crystal & case & functional & remark & initial-state O 1s binding-energy shift (relative to its element's mean in the defect-free film) [eV] & initial-state O 1s binding-energy shift (relative to the same atom without the defect) [eV] \\
\hline
amorphous In-Ga-Zn oxide (In:Ga:Zn = 10:1:1) & O atom (bonded to 4 In; 2.52 Å from the defect) at interstitial H (charge +1; as a hydroxyl; nearest metals In at 2.5 Å, In at 2.7 Å, Zn at 2.7 Å, In at 2.9 Å and In at 3.1 Å) & DFT (r2SCAN) & not checked against measurements; a learned potential made the glass; without the cell's charged background, about 0.2 eV higher per unit of positive charge; with the core hole its sign may differ & 0.15 & 0.09 \\